First-principles data

We ran r2SCAN meta-GGA on diffusion of Mg along the (11-21)[1-100] symmetric tilt GB in hcp Ru (remark: this method missed its lab check) and found that its energy difference between substitutional Mg and the most stable state of Mg there is 0.00 eV and its E(Mg_Ru + V_Ru pair) − E(most stable Mg state there) is 1.61 eV.